Computed values

MGGAC predicts that BeCdO₄Zn₂ [R3m] has a CBM effective mass of 0.27 m₀. DFT (PBEsol) predicts that OTi₄ [Pm-3m] has an average DOS within approximately ±0.2 eV of the Fermi level of 0.801 states/eV per atom, a Hill-averaged shear modulus GH of 88.00 GPa, a Hill Young's modulus EH of 223.7 GPa, an elastic constant C11 of 264.7 GPa, an elastic constant C12 of 112.0 GPa and an elastic constant C44 of 96.73 GPa. BLYP gives BrCsF₂ [P6₃/mmc] (remark: doubtful: it relaxed to a cell whose proportions differ from the given one's by over 8%) a Debye temperature (elastic) of 77.90 K. PET-OMAD-S (machine-learned potential) predicts that HNSr [I4mm] has a Hill-averaged shear modulus GH of 25.79 GPa, a Hill Young's modulus EH of 67.70 GPa, an elastic constant C11 of 126.7 GPa, an elastic constant C12 of 24.12 GPa, an elastic constant C13 of 27.80 GPa and an elastic constant C33 of 129.0 GPa. HSE06 hybrid DFT predicts that BaPd₂Sn [R-3m] has a lowest optical-branch frequency at the BZ center (negative for an imaginary mode) of 51.81 cm^-1. PET-MAD-S 1.6 (machine-learned potential) gives C₂GaHf₄P [P-6m2] a K0 of 156 GPa. DFT (PBEsol) predicts that Ba₂CaS₄Sn [P2/m] has a maximum phonon frequency at Γ (simulation cell) of 234.4 cm^-1. DFT (PBEsol) gives AsIn₃P₂ [Imm2] (remark: without LO-TO splitting) a top zone-centre optical mode of 322 cm^-1. DFT (PBEsol) predicts that CaZr2Ni2 [I4/mmm] has a lowest optical-branch frequency at the BZ center (negative for an imaginary mode) of 115.4 cm^-1. mBJ predicts that Ag2CdZrS4 [I-42m] (-1.5% biaxial strain in the (100) plane) has a computed energy gap of 1.88 eV. DFT (PBEsol) predicts that GaN₅Sc₂Y₂ [Immm] (remark: doubtful) has an average electronic part of the relative permittivity of 11.15 and a static refractive index n(0) averaged over directions of 3.339. r2SCAN meta-GGA predicts that Ti3Nb2Pd [P4/mmm] has an average volume per atom of 16.7 Å³/atom. r²SCAN+SOC gives Pt₂Zr [Immm] an average volume per atom of 17.4 Å³/atom. DFT (PBEsol) predicts that In₆Rh [P4/mmm] has an elastic constant C33 of 62.28 GPa, an elastic constant C44 of 2.55 GPa, a Hill-averaged Poisson ratio of 0.458, an aggregate compressional wave velocity VP of 2.896 km s⁻¹, a transverse acoustic velocity vT in polycrystalline form of 0.810 km s⁻¹ and a Debye temperature (elastic) of 96.18 K. r²SCAN+SOC predicts that AlAu₂Cd [P4/mmm] has an average DOS within approximately ±0.2 eV of the Fermi level of 0.255 states/eV per atom and an average electron speed at the Fermi level of 11.70 10⁵ m/s. HSE06 hybrid DFT gives AlSn₂Y [I4/mmm] a lowest optical-branch frequency at the BZ center (negative for an imaginary mode) of 66.51 cm^-1.